Simulation summary

| formula | space group | case | theory | remark | result |
|---|---|---|---|---|---|
| BeS₂SeZn₂ (0 1 0) | Imm2, no. 44 | 16.7 Å film | PBE0@PBE | - | calculated band gap Eg 4.42 eV |
| perovskite potassium trifluoromagnesate | - | neutral V_F, 40-atom cell | PW91 | doubtful | total spin magnetic moment of the cell 0.000 μB; largest atomic spin magnetic moment 0.000 μB |
| In₅Mg | - | slab cut parallel to the (101̄0) plane, about 10 Å thick ({11-20} on the underlying hexagonal axes), with Al for the outermost In | DFT (PBE) | - | average nearest-neighbor distance 2.830 Å; vertical distance between the top and bottom atoms 6.944 Å; separation between a replacement atom and the closest atom in the rest of the thin film 2.782 Å |
| In₅P₄Sb (112̄0) | R3m, no. 160 | 6.4 Å film | DFT (PBEsol) | - | CBM depth below vacuum 4.62 eV |
| CoFe₂Ni | P6̄m2, no. 187 | - | DFT (r2SCAN) | - | D(E) averaged from about 0.4 eV below to about 0.4 eV above EF 1.014 states/eV per atom; near-EF spin polarization -73.03 %; largest atomic spin magnetic moment 2.773 μB |
| Au₄Ti | I4/m, no. 87 | vanadium at the Ti position, 25% V | DFT (PBEsol) | - | D(E) averaged from about 0.4 eV below to about 0.4 eV above EF 0.564 states/eV per atom; near-EF spin polarization 29.57 %; total spin magnetic moment of the cell 1.976 μB; largest atomic spin magnetic moment 1.929 μB |
| Ge₃Si₂Sn (112̄0) | P3m1, no. 156 | 6.1 Å film, hydrogen-capped | DFT (PBEsol) | - | film thickness t between the outermost non-hydrogen atom centers 4.332 Å; smallest separation between two non-hydrogen atoms 2.393 Å |
| AlAs₂Ga₃P₂ (0 1 0) | Cm, no. 8 | 5.9 Å film | PET-OMat-S+D3(BJ) (machine-learned potential) | - | E_surf 0.98 J/m^2 |
| fcc palladium | - | Ag_Pd, 1 in 27 | LDA (VWN) | - | D(E) averaged from about 0.4 eV below to about 0.4 eV above EF 1.743 states/eV per atom |
| In2GaAl3P6 | Cm | - | GFN1-xTB (tight binding) | - | GH 32.81 GPa; Young's modulus (Voigt–Reuss–Hill average) 85.07 GPa; highest phonon frequency at q = 0 for the cell used in the calculation 376.1 cm⁻¹; ΔE_mix vs. R3m GaAlP₂ and R3m InAlP₂ -36.35 meV/atom; νH 0.297; empirical-model Hv 4.954 GPa |
| Hf₂O₉Pb₃Ti | Cm, no. 8 | - | SevenNet-0 (machine-learned potential) | - | formation energy from the elements -2.52 eV per atom |
| AuGaTe₂ (112̄0) | R3m, no. 160 | 8.9 Å film | DFT (PBEsol) | - | average nearest-neighbor distance 2.622 Å; distance between the top and bottom atomic planes of the slab 7.835 Å; shortest interatomic distance 2.569 Å |
| tantalum(IV) carbide (TaC) | - | slab cut parallel to the (110) plane, about 9 Å thick, with Zr for the outermost Ta | DFT (PBEsol) | - | D(E) averaged from about 0.2 eV below to about 0.2 eV above EF 0.350 states/eV per atom |
| triarsenic acid (H₅As₃O₁₀) | P1̄, no. 2 | 2D sheet, 2 layers | HSE06@PBE | - | VBM depth below vacuum 8.85 eV |
| molybdenum hemicarbide (Mo₂C) | P3̄m1, no. 164 | (112̄0) face, 4.6 Å film | PET-MAD-S 1.6 (machine-learned potential) | - | E_surf 3.08 J/m^2 |
| O₆ScSr₂Ta | P4/mmm, no. 123 | - | MACE-MPA-0 (machine-learned potential) | - | volume 13.7 Å^3/atom |
| CoFe₂Ni₂ | Cm, no. 8 | - | rev-vdW-DF2 | doubtful: the average over energy may be far from the value at the Fermi level itself, and can even change the other way | D(E) averaged from about 0.4 eV below to about 0.4 eV above EF 1.100 states/eV per atom |
| PdAl2 | Fm-3m | - | r2SCAN+rVV10 | - | calculated band gap Eg 0.00 eV |
| Al₂NiPt (1 0 0) | P2₁, no. 4 | 14.2 Å film | DFT (PBEsol) | - | D(E) averaged from about 0.2 eV below to about 0.2 eV above EF 0.273 states/eV per atom |
| ScAlN2 | P3m1 | - | hybrid DFT (HSE06) | - | calculated widest gap in the density of states around EF 4.505 eV; calculated ε(lowest unoccupied) − ε(highest occupied) 4.505 eV |
| Ge₃Si (0 1 0) | Imm2, no. 44 | 19.6 Å film, hydrogen-capped | DFT (PBEsol) | - | VBM depth below vacuum 4.15 eV |
| Mo₂N₃Zr (101̄0) | P6₃22, no. 182 | 8.7 Å film | DFT-LDA | - | E_vac − EF 3.50 eV |
| AuCuSb (0 1 0) | Pmm2, no. 25 | 6.3 Å film | WC | doubtful: it includes the strain energy of another functional's geometry | E_surf 0.98 J/m^2 |
| SiO2 | Ima2 | N substituting for O (site 3 of 3), 12.5% N | PW91 | - | total spin magnetic moment of the cell 1 μB; largest atomic spin magnetic moment 0.706 μB |